Calculated properties

Q: What does LAK + Boltzmann transport with a constant mean free path give for Sr (Im-3m) (r2SCAN structure) (remark: the same calculation in r2SCAN missed its lab check)?
A: The ordinary weak-field Hall coefficient at 295 K (negative if electron-like) is -0.230 ×10⁻¹⁰ m³/C.

Q: What does LAK give for PdNiSi (P-62m, hexagonal) (DFT-r2SCAN optimised crystal structure)?
A: The mean Fermi velocity is 5.45 ×10⁵ m/s.

Q: What does TASK on r2SCAN geometries give for gallium-doped SiGe (F-43m) with a dopant concentration of 7.3×10²⁰ atoms/cm³ (3.12% of the germanium replaced) (neutral dopants arranged periodically in an ordered alloy, fixed undoped r2SCAN cell, without spin-orbit interaction) (remark: not checked against measurements)?
A: The number of free holes per dopant is 1.

Task: estimate the PBE0-D3(BJ) result for the gas-phase reaction CH3CH2CH2N(CH3)CH3 → HN(CH3)2 + CH3CHCH2.
Answer: magnitude of the transition state's imaginary frequency 879 cm-1, C-H distance in the transition state (breaking bond) 1.768 Å, C-N distance in the transition state (breaking bond) 1.568 Å and N-H distance in the transition state (forming bond) 1.13 Å

Task: estimate the rev-vdW-DF2 result for Ti(N(CH3)2)Cp adsorbed on Si-terminated C49-TiSi2(021) (axes a < c < b) (remark: some starts fell apart, so it may be short-lived).
Answer: net Bader charge on the adsorbate 0.14 e, work function change on adsorption (one adsorbate per 1.36 nm²) -0.94 eV and highest harmonic wavenumber of the adsorbate 3171 cm-1

Q: What does RPBE give for migration of the F_N–Va_N pair in theta-TaN (path: the lowest for long-range travel within one plane) (remark: a doubtful electronic state; not checked against measurements)?
A: The migration barrier is 3.11 eV.

Task: estimate the r²SCAN result for an O atom (bonded to 1 In and 3 Zn at 1.92 to 2.18 Å) in amorphous In-Ga-Zn oxide (In:Ga:Zn = 5:1:6) (defect-free, quenched sample 2) (remark: such values missed their lab check; a learned potential made the glass).
Answer: quadrupole coupling C_Q of ¹⁷O -2.28 MHz and field-gradient asymmetry η 0.52

Task: estimate the HSE06 result for a vacant silicon site neighboring the hydrogen interstitial (Va_Si–H_i) in quartz (SiO2) (P3_221, trigonal) (charge +1, spin 1, about C1 symmetry, nucleus: O with 1 O at 1.21 Å, part of the defect, 1.21 Å from the atom with the most spin).
Answer: isotropic ¹⁷O hyperfine coupling a -35.1 MHz, axial ¹⁷O hyperfine coupling b (A∥ = a + 2b) 44.9 MHz, quadrupole coupling eQVzz/h of ¹⁷O -8.69 MHz, field-gradient asymmetry η 0.02, net spin on the atom (in its Voronoi cell) 0.960 electrons and net s spin on the atom (in its PAW sphere) 0.014 electrons

Q: What does ωB97X-D3(BJ) give for gaseous YCl3(NHMe2)⁻ (doublet, anion of: trichloro(dimethylamine)yttrium)?
A: The Hirshfeld charge on the Y atom is 0.18 e, the least positive Hirshfeld charge on one Cl atom is -0.42 e, the most positive Hirshfeld charge on one Cl atom is -0.39 e, the Hirshfeld charge on the dimethylamine ligand is 0.02 e, the Hirshfeld spin population on the Y atom is 0.82 and the lowest Hirshfeld spin population on one Cl atom is 0.01.

Q: What does HSE06 give for a copper-for-zinc substitution (CuZn) in wurtzite ZnO (P6_3mc, hexagonal) (charge +1, spin 1, about C1 symmetry, nucleus: O with 1 Cu at 1.89 Å and 3 Zn at 2.03 to 2.04 Å, 1.89 Å from the atom with the most spin, mean of 2 alike)?
A: The isotropic ¹⁷O hyperfine coupling a is -24.1 MHz, the axial ¹⁷O hyperfine coupling b (A∥ = a + 2b) is -20.0 MHz, the quadrupole coupling eQVzz/h of ¹⁷O is -5.16 MHz, the field-gradient asymmetry η is 0.11, the net spin on the atom (in its Voronoi cell) is 0.264 electrons and the net s spin on the atom (in its PAW sphere) is 0.007 electrons.

Task: estimate the r²SCAN result for Ga interstitial in a-Si4O5N2 (averaged over the lowest-energy site in each cell) (remark: not checked against measurements; a learned potential made the glass; charge or spin leaves the guest in some cells).
Answer: transition level above valence band (+2/+1) 0.25 eV

Q: What does rev-vdW-DF2 give for an ordered monolayer of the alkyne C10H18 (R-C≡CH → RCC* + ½ H2, R = octyl) on clean TiN(100) surface (grafting density 3.74 molecules/nm², 1 per simulation cell) (remark: this kind of calculation missed its lab check)?
A: The monolayer thickness (from the uncoated surface's top atom to the molecules', not counting H) is 9.8 Å.

Q: What does binary-encounter-Bethe (BEB) theory on Hartree-Fock orbitals with an ωB97M-V threshold give for gaseous WCl4(OH) (name: tetrachloro(hydroxo)tungsten) (remark: not checked against measurements; Hartree-Fock's electronic state may differ from DFT's)?
A: The total electron-impact ionization cross section at 70 eV is 17.2 Å², the total electron-impact ionization cross section at 100 eV is 16.8 Å², the total electron-impact ionization cross section at 200 eV is 13.4 Å², the total electron-impact ionization cross section at 500 eV is 7.89 Å² and the total electron-impact ionization cross section at 1000 eV is 4.79 Å².

Q: What does LAK ΔSCF on r2SCAN geometries give for a Ga atom (with a share of the trapped electrons; neighbours O at 1.94, 1.97, 2.01 and 2.02 Å; nearest metal In at 2.77 Å; 4.69 Å from the defect) at interstitial H (charge -1; as a hydroxyl; nearest metals In at 2.6 Å, In at 2.6 Å, Zn at 2.7 Å, In at 2.8 Å and In at 2.8 Å) in a-In–Ga–Zn–O with cation ratio In:Ga:Zn = 4:1:1 (remark: not checked against measurements; a learned potential made the glass; metals trap two of the electrons, and in HSE06 such forms are almost never as stable as charge +1; without the cell's charged background, about 0.2 eV higher per unit of positive charge)?
A: The core-level Ga 2p binding-energy shift (relative to its element's mean in the defect-free film) is -0.01 eV.

Task: estimate the rev-vdW-DF2 result for SiCl3OH on Si-terminated h-MoSi2(10-11) (remark: this method missed its lab check on binding energies).
Answer: harmonic free energy of adsorption at 10 Pa (200 °C) 0.71 eV, harmonic free energy of adsorption at 10 Pa (300 °C) 0.96 eV and harmonic free energy of adsorption at 10 Pa (400 °C) 1.21 eV

Q: What does PBEsol ΔSCF on r2SCAN+rVV10 geometries give for an O atom (in ClMoO2; bonded to Mo) of reacted MoO2Cl2 (split into ClMoO2 (on O and Y) and Cl (on Y)) on uncovered (111) face of Y2O3 in its bixbyite form (coverage = 0.52/nm2) (remark: its lab check passed, but had no case like this; other products may be lower)?
A: The core-level O 1s binding energy (from the vacuum level of the adsorbate-free surface, calibrated to one measured line) is 535.57 eV and the core-level O 1s binding-energy shift (relative to the substrate's own line) is 1.52 eV.